Computed values

amorphous HfO2 surface with OH at an areal density of 6.7 nm⁻², surface Hf atom (bonded to 6 O; 1.7 Å below the adsorbate-free surface's top heavy atom) beside the adsorbed product of the step O-H* + O-Hf(NEtMe)3* → (O)2Hf(NEtMe)2* + HNEtMe (earlier: Hf(NEtMe)4 binds at O-H and loses NEtMe as HNEtMe), θ = 0.84 nm⁻²
functional: r2SCAN+rVV10
remark: one small patch, and a learned potential made the glass; the product may have lower forms
shortest Hf–O bond length: 1.97 Å
longest Hf–O bond length: 2.31 Å